- diamond-cubic Ge (space group Fd-3m), C on Ge's site next to S on Ge's site, at the measured lattice, charge +1, spin 1/2, about C3v symmetry, nucleus: Ge with 1 C at 2.00 Å and 3 Ge at 2.46 to 2.50 Å, 2.0 Å from the atom with the most spin, mean of 3 alike: DD-PBE0 on HSE06 geometries spin-up minus spin-down electron count in the atom's Voronoi cell -0.002 electrons
- diamond (C), Ru_C, charge +1, spin 1/2, about D2d symmetry, nucleus: C with 4 C at 1.51 to 1.56 Å, 2.58 Å from the atom with the most spin, mean of 8 alike: r2SCAN on HSE06 geometries (remark: not a gapped ground state in this method) spin-up minus spin-down electron count in the atom's Voronoi cell 0.005 electrons
- monoclinic HfO2 (space group P2_1/c), N_O–Ti_Hf, charge 0, spin 1/2, on the O site with 3 Hf at a mean 2.08 Å, about C1 symmetry, nucleus: Hf with 6 O at 2.04 to 2.24 Å and 1 N at 2.16 Å, 2.16 Å from the atom with the most spin: r2SCAN on HSE06 geometries (remark: this charge is never the stable one) spin-up minus spin-down electron count in the atom's Voronoi cell 0.002 electrons
- hexagonal La2O3 (space group P-3m1), Hf_La–Vac_La, charge -1, spin 1/2, about C1 symmetry, nucleus: La with 7 O at 2.32 to 2.89 Å, 2.65 Å from the atom with the most spin: r2SCAN on HSE06 geometries (remark: this charge is never the stable one; not fully relaxed) spin-up minus spin-down electron count in the atom's Voronoi cell -0.003 electrons
- diamond cubic Si, Se_Si–Te_Si, charge +1, spin 1/2, about C3v symmetry, nucleus: Si with 4 Si at 2.35 to 2.36 Å, 3.68 Å from the atom with the most spin, mean of 6 alike: hybrid DFT (HSE06) (remark: probably depends on the cell's size; sensitive to the k-mesh) spin-up minus spin-down electron count in the atom's Voronoi cell 0.012 electrons, s-orbital spin population in the atom's PAW sphere 0.002 electrons, integrated p spin density inside the atomic PAW sphere 0.001 electrons, d contribution to the site's PAW-sphere spin magnetisation 0.001 electrons
- 4H-SiC (space group P63mc), Si on C's site next to vanadium (V, which isn't a vacancy) on Si's site, 4H polytype, charge -1, spin 1, on the quasi-cubic site of C and the quasi-cubic site of Si, about C3v symmetry, nucleus: Si with 3 C at 1.88 to 1.89 Å and 1 Si at 2.17 Å, 3.78 Å from the atom with the most spin, mean of 3 alike: hybrid DFT (HSE06) spin-up minus spin-down electron count in the atom's Voronoi cell 0.008 electrons, s-orbital spin population in the atom's PAW sphere 0.002 electrons, integrated p spin density inside the atomic PAW sphere 0.004 electrons
- cubic Y2O3 (space group Ia-3), N_O–H_i, charge +1, spin 1/2, about C1 symmetry, nucleus: Y with 5 O at 2.19 to 2.34 Å, 1 N at 2.40 Å and 1 H at 2.66 Å, 2.4 Å from the atom with the most spin: hybrid DFT (HSE06) (remark: this charge is never the stable one) spin-up minus spin-down electron count in the atom's Voronoi cell -0.001 electrons, s-orbital spin population in the atom's PAW sphere -0.001 electrons, integrated p spin density inside the atomic PAW sphere -0.001 electrons, f-electron spin density integrated over the atomic PAW sphere 0.002 electrons
- zinc blende Si0.5Ge0.5, vanadium interstitial defect, an ordered alloy, charge +1, spin 2, about Td symmetry, nucleus: Ge with 4 Si at 2.40 to 2.46 Å and 1 V at 2.81 Å, 2.81 Å from the atom with the most spin, mean of 6 alike: PBEsol on HSE06 geometries (remark: the ground state is unsure; not a gapped ground state in this method) spin-up minus spin-down electron count in the atom's Voronoi cell 0.076 electrons